Simulation summary

A C atom (in C2H5Cl3W; bonded to 2 H, C and W) of the adsorbed product of the step O-WCl4* + BEt3 → O-WEtCl3* + BEt2Cl (earlier: WCl5 binds at O-H and loses Cl as HCl) on silanol-terminated SiO2 (α-cristobalite, (101) face) with 4.9 single ≡Si–OH sites per nm² (surface concentration Γ = 0.61 nm⁻²) was studied in HSE06 ΔSCF on r2SCAN+rVV10 geometries (remark: its lab check passed, but had no case like this; the product may have lower forms), where its BE(C 1s) relative to E_vac of the surface prior to adsorption (single-line experimental calibration) equals 289.90 eV.